Computed values

crystal & space group & system & measured & method & remark & E$_{surf}$ [J m-2] \\
\hline
BaVS$_{3}$ (barium vanadium sulfide) & C222$_{1}$, no. 20 & (110) facet, slab thickness = 11.4 Å & - & MACE-MPA-0 (machine-learned potential) & - & 0.27 \\
ordered Ga$_{0.2}$Al$_{0.8}$P$_{0.4}$As$_{0.6}$(100) slab & Imm2, no. 44 & slab thickness = 5.9 Å & - & PBEsol & - & 0.90 \\
CaZnO2 & P3121 & (10-10) surface, 11.0 Å film & - & rigid-ion Morse (force field) & - & 1.17 \\
Zr-Mo-Rh compound Zr$_{2}$MoRh & Fm$\bar{3}$m, no. 225 & (110) facet, slab thickness = 9.2 Å & - & r²SCAN & - & 2.18 \\
Ru-Pt-Ni compound Ru$_{2}$PtNi & R3m, no. 160 & (11$\bar{2}$0) facet, slab thickness = 8.0 Å & - & SevenNet-0 (machine-learned potential) & - & 2.39 \\
Ca4AuSnN2 & Amm2 & (010) surface, 5.2 Å film & - & PET-MAD-S 1.6 (machine-learned potential) & - & 1.16 \\
Ba-Ir-Pd-Ga compound BaIr$_{2}$PdGa$_{4}$ & R$\bar{3}$m, no. 166 & (11$\bar{2}$0) facet, slab thickness = 10.6 Å & - & HSE06 & doubtful: it includes the strain energy of another functional's geometry & 1.09 \\
ScAl$_{2}$Si$_{2}$ (scandium aluminum silicide) & P$\bar{3}$m1, no. 164 & (0001) facet, slab thickness = 12.3 Å & - & PET-OMAD-S (machine-learned potential) & - & 0.99 \\
HfFeP (hafnium iron phosphide) & Pnma, no. 62 & (100) facet, slab thickness = 6.2 Å & - & HSE06 & doubtful: it includes the strain energy of another functional's geometry & 2.47 \\
CuZrF$_{6}$ (copper zirconium fluoride) & C2/m, no. 12 & (001) facet, slab thickness = 12.4 Å & - & HSE06 & doubtful & 0.17 \\
Y$_{6}$CoBr$_{10}$ (yttrium cobalt bromide) & P$\bar{1}$, no. 2 & (001) facet, slab thickness = 8.4 Å & - & PBEsol & - & 0.09 \\
CuFSSr(100) slab & P4/nmm, no. 129 & slab thickness = 17.5 Å & - & SG4 & doubtful: it includes the strain energy of another functional's geometry & 0.59 \\
Pt5Ni4 & I4/mmm & (110) surface, 17.0 Å film & - & r²SCAN & - & 1.99 \\
Ag$_{2}$SeTe$_{2}$(100) slab & C2/m, no. 12 & slab thickness = 13.8 Å & - & HISS & doubtful: it includes the strain energy of another functional's geometry & 0.24 \\
MoAs (molybdenum arsenide) & P$\bar{6}$m2, no. 187 & (11$\bar{2}$0) facet, slab thickness = 6.6 Å & - & r²SCAN & - & 1.92 \\
La-Ag-Al compound LaAg$_{2}$Al$_{2}$ & P4/nmm, no. 129 & (100) facet, slab thickness = 8.8 Å & - & HSE06 & doubtful: it includes the strain energy of another functional's geometry & 1.12 \\
CsKAgSb (cesium potassium silver antimonide) & Ama2, no. 40 & (110) facet, slab thickness = 12.8 Å & - & HISS & doubtful: it includes the strain energy of another functional's geometry & 0.51 \\
ZrNb$_{2}$N (zirconium niobium nitride) & P4/nmm, no. 129 & (100) facet, slab thickness = 8.2 Å & - & LDA & doubtful: it includes the strain energy of another functional's geometry & 2.66 \\
Ag-Cu compound AgCu$_{2}$ & I4/mmm, no. 139 & (110) facet, slab thickness = 9.6 Å & - & rev-vdW-DF2 & doubtful: it includes the strain energy of another functional's geometry & 1.38 \\
Ru-Pt compound RuPt$_{2}$ & I4/mmm, no. 139 & (001) facet, slab thickness = 17.5 Å & - & HSE06 & doubtful: it includes the strain energy of another functional's geometry & 1.87 \\
Sc-Ag-Cu-In compound ScAgCuIn & F$\bar{4}$3m, no. 216 & (110) facet, slab thickness = 6.9 Å & - & PBEsol & - & 1.33 \\
Ta-Rh-Ni-Zn compound TaRhNiZn & I$\bar{4}$m2, no. 119 & (100) facet, slab thickness = 3.9 Å & - & HISS & doubtful: it includes the strain energy of another functional's geometry & 2.33 \\
Nb-W-Mo compound NbW$_{4}$Mo & C2/m, no. 12 & (100) facet, slab thickness = 11.7 Å & - & r²SCAN+SOC & - & 3.69 \\
FrGaSSe(100) slab & P$\bar{1}$, no. 2 & slab thickness = 11.1 Å & - & r²SCAN & - & 0.37 \\
YRh3P & I4mm & (100) surface, 3.9 Å film & - & r²SCAN+SOC & doubtful: it includes the strain energy of another functional's geometry & 1.74 \\
ordered TiIn$_{0.5}$Ga$_{0.5}$(110) slab & P4/mmm, no. 123 & slab thickness = 8.1 Å & - & HSE06 & doubtful: it includes the strain energy of another functional's geometry & 1.57 \\
bcc V(001) slab & - & slab thickness = 10.4 Å & V (bcc, Im-3m): mean surface energy = 2.5 J/m² & r²SCAN+rVV10 & doubtful: it includes the strain energy of another functional's geometry & 2.89 \\
LaYO3 & P6/mmm & (10-11) surface, 12.1 Å film & - & r²SCAN & - & 0.78 \\
Ni-Ag-Al compound NiAg$_{2}$Al$_{4}$ & I4mm, no. 107 & (100) facet, slab thickness = 7.1 Å & - & EAM (force field) & doubtful: the cells may differ in a second way, such as a distortion that only some of them made, so their differences needn't come from the stated change & 1.29 \\
Mg-Pt-Pd compound Mg$_{2}$Pt$_{3}$Pd$_{8}$ & P$\bar{1}$, no. 2 & (010) facet, slab thickness = 11.8 Å & - & PET-MAD-S 1.6 (machine-learned potential) & - & 1.74 \\
FeAs$_{4}$ (iron arsenide) & C2/m, no. 12 & (001) facet, slab thickness = 13.9 Å & - & optPBE-vdW & - & 1.18 \\
Ti2WB2 & P4/mbm & (100) surface, 6.0 Å film & - & HSE06 & doubtful: it includes the strain energy of another functional's geometry & 3.66 \\